When NbFe3Ni12 (space group Im-3m, no. 229) (double counting: fixed, bands: r2scan, kelvin: 600) is calculated with r2SCAN+DMFT at 600 K with a fixed double counting, paramagnetic, with an assumed rate for phonons (remark: sensitive to the assumed scattering), the Seebeck coefficient S of the paramagnetic phase at T = 600 K from DMFT is 25 μV/K.

We ran r2SCAN+DMFT at 600 K with a fixed double counting, paramagnetic, with an assumed rate for phonons on Heusler Co2MnSi and found that its Seebeck coefficient S of the paramagnetic phase at T = 600 K from DMFT is -25 μV/K.

We ran r2SCAN+DMFT at 600 K with U = 7.5 eV and a fixed double counting, paramagnetic, with an assumed rate for phonons on CsCr2Se4 (space group P2/m, no. 10) (u: 7.5, double counting: fixed, bands: r2scan, kelvin: 600) (remark: sensitive to the assumed scattering) and found that its Seebeck coefficient S of the paramagnetic phase at T = 600 K from DMFT is -30.1 μV/K.

We ran r2SCAN+DMFT at 600 K with J = 1.6 eV and a fixed double counting, paramagnetic, with an assumed rate for phonons on Mn3CoSi4 (space group R3) (j: 1.6, double counting: fixed, bands: r2scan, kelvin: 600) and found that its Seebeck coefficient S of the paramagnetic phase at T = 600 K from DMFT is 4 μV/K.

We ran r2SCAN+DMFT at 600 K with a fixed double counting, paramagnetic, with an assumed rate for phonons on TiMn (space group Pm-3m, no. 221) (remark: with mostly assumed scattering) and found that its Seebeck coefficient S of the paramagnetic phase at T = 600 K from DMFT is -9 μV/K.